Computed values

- ZrMn6Si6 (zirconium manganese silicide) (P6/mmm, no. 191): DFT-r2SCAN bulk modulus 173 GPa
- La2SnSe (lanthanum tin selenide) (I4_1/amd, no. 141): DFT-r2SCAN bulk modulus 56 GPa